DFT results

When Li2BaGe [Pmmn] is calculated with PBE, the formation energy from the elements is -0.4 eV atom⁻¹.